triclinic BaPtS₆ (P1̄, triclinic), neutral platinum-on-sulfur antisite defect (Pt(S)) (next to 1 Pt and 1 S), periodic cell with 24 atoms by HSE => calculated widest gap near the Fermi level 1.346 eV, calculated gap between filled and empty levels 1.346 eV
tetragonal ZnAl₂Te₄ (P4̄2m, tetragonal), substitutional gallium impurity at the zinc site (Ga(Zn)), 1 of 4 replaced by HISS => calculated widest gap near the Fermi level 1.607 eV, calculated gap between filled and empty levels 0.000 eV